[DD-PBE0 on HSE06 geometries] ferroelectric orthorhombic HfO2, complex formed by the oxygen self-interstitial and substitutional titanium on the hafnium site, charge +1, spin 1/2, about C1 symmetry, nucleus: O with 1 Ti at 2.04 Å and 2 Hf at 2.04 to 2.17 Å, 2.43 Å from the atom with the most spin (remark: this charge is never the stable one; the electron may be partly the host's own; the sign means little, as η is near 1): oxygen-17 quadrupole coupling constant (QCC) = -1.74 MHz